monoclinic C8H2F4S4 [C2/m, No. 12], under an applied pressure of 4.5 GPa
functional: HSE06+D3
cell length a: 9.353 angstrom
b lattice parameter: 9.129 angstrom
unit-cell parameter c: 5.667 angstrom
density ρ: 2.078 g/cc
average nearest-neighbor distance: 1.386 angstrom
d_avg (S site to first-shell neighbours): 1.477 angstrom

monoclinic Sc4PAsBi2 [P2/m, No. 10], biaxial ε∥ = -2%, (010) plane
functional: r²SCAN
cell length a: 6.759 angstrom
b lattice parameter: 4.043 angstrom
unit-cell parameter c: 6.982 angstrom
density ρ: 6.472 g/cc
average nearest-neighbor distance: 2.736 angstrom
shortest P–neighbor distance in the first coordination shell: 2.652 angstrom

Ni2SiGe [Fm-3m], at 12 GPa
functional: r²SCAN
cell length a: 5.624 angstrom
density ρ: 8.146 g/cc
average nearest-neighbor distance: 2.435 angstrom

LaYCu2O4 [P-3m1]
functional: HSE06
cell length a: 3.680 angstrom
unit-cell parameter c: 11.41 angstrom
density ρ: 5.197 g/cc
average nearest-neighbor distance: 1.955 angstrom